formula	space group	case	theory	result
C16 NiZr₂	I4/mcm	-	DFT-PBEsol	softest optical mode frequency at q = 0 (negative if unstable) 125.3 cm^-1
LuScAl4S8	C2/m	on the lattice of LuScIn4S8	PET-MAD-S 1.6 (machine-learned potential)	softest optical mode frequency at q = 0 (negative if unstable) -87.89 cm^-1
Be4Se3O	P-43m	+2% uniaxial strain along [110], other dimensions held	DFT (LDA)	softest optical mode frequency at q = 0 (negative if unstable) 145.5 cm^-1; mean electronic dielectric constant ε_∞ 6.131; long-wavelength index of refraction (isotropic average) 2.476
Al₂GaIn₃N₆	P3m1	biaxial ε_∥ = -2.4%, (0001) plane	DFT-PBEsol	softest optical mode frequency at q = 0 (negative if unstable) 49.85 cm^-1
AlIn₃AsP₃	Pmm2	-	DFT-r2SCAN	softest optical mode frequency at q = 0 (negative if unstable) 65.06 cm^-1
Sn2TaNbO7	Cm	+3% uniaxial strain along [001]	DFT-PBEsol	softest optical mode frequency at q = 0 (negative if unstable) 50.38 cm^-1; mean electronic dielectric constant ε_∞ 6.459; long-wavelength index of refraction (isotropic average) 2.542
MgTlO6Br	P312	-	vdW-DF-cx	softest optical mode frequency at q = 0 (negative if unstable) 46.78 cm^-1
KPN₂	Fd3̄m	-	DFT-HSE06	softest optical mode frequency at q = 0 (negative if unstable) -219.0 cm^-1
In₂Te	P3̄m1	-	DFT-PBEsol	softest optical mode frequency at q = 0 (negative if unstable) 78.50 cm^-1
SiGe₄C	P3m1	at a pressure of 1.5 GPa	DFT-PBEsol	softest optical mode frequency at q = 0 (negative if unstable) 60.67 cm^-1
LaCuO	P4/nmm	-	SevenNet-0 (machine-learned potential)	softest optical mode frequency at q = 0 (negative if unstable) -90.96 cm^-1
Sc2CdSe4	Fd-3m	-	DFT-PBEsol	softest optical mode frequency at q = 0 (negative if unstable) 57.71 cm^-1; isotropic average of the lattice thermal conductivity tensor at 300 K 4.391 W/(m K); average lattice thermal conductivity of the isotopically pure crystal at 300 K 4.434 W/(m K)